{"formula": "Mg-doped polar orthorhombic HfO2 (Pca2₁) with Mg on 6.25% of cation sites and charge-compensating vacancies on 3.12% of O sites", "case": "Hf30Mg2O62 SQS (one configuration), (111) film strained biaxially by +2%, collective polarization reversal with role reversal of polar and spacer layers", "xc": "r²SCAN+rVV10", "remark": "this method missed its lab check; another path to the same state is lower; real films switch at far lower fields", "forward-switching intrinsic Ec, from the steepest gradient of the energy–polarization path [MV/cm]": 16.0, "intrinsic switching field from the maximum slope of the energy path, backward [MV/cm]": 11.1}